DFT results

Formula  System  Functional  Remark  Log10 of the rate constant of crossing the barrier in s⁻¹ (from the adsorbed state, 25 °C)  Log10 of the rate constant of crossing the barrier in s⁻¹ (from the adsorbed state, 250 °C)  Log10 of the rate constant of crossing the barrier in s⁻¹ (from the adsorbed state, 600 °C)
H/Si(111) at a coverage of one H on every top-layer Si atom  etch step (*Si)SiH2F + HF(g) + H2O(g) → *SiH + H2O(g) + SiH2F2(g) (HF breaking the last Si-Si back bond, with H2O as the proton's relay), 1.15 nm² supercell  transition-state theory on HSE06-D3(BJ)//r²SCAN+rVV10  r2SCAN+rVV10 missed its lab check on barriers  -7.9  -0.4  3.5
(0001) face of beta-Si$_3$N$_4$ carrying 6.0 NH$_2$ and 6.0 NH groups per square nanometer  etch step (*N)2(*NH)Si(OH) + HF(g) + H2O(g) → (*N)2(*NH)SiF + H2O(g) + H2O(g) (HF replacing OH, with H2O as the proton's relay), 1.50 nm² supercell  transition-state theory on HSE06-D3(BJ)//r²SCAN+rVV10 with a CCSD(T) cluster correction  r2SCAN+rVV10 missed its lab check on barriers; a higher saddle may lie on the way  -19.0  -6.0  0.9